DFT results

r²SCAN gives a (21$\bar{3}$1)-oriented surface of Ni$_{5}$Sc (P6/mmm) a vacuum work function of 4.36 eV.

r²SCAN predicts that a (112)-oriented surface of AlGa$_{2}$Fe$_{5}$ (I4/mmm) has a vacuum work function of 4.24 eV.

r²SCAN gives a (210)-oriented surface of ordered MoFeGe$_{0.25}$Si$_{0.75}$ (Pmn2$_{1}$) a vacuum work function of 4.04 eV.

r²SCAN gives a (11$\bar{2}$0)-oriented surface of CoLi$_{2}$ (R$\bar{3}$m) a vacuum work function of 2.80 eV.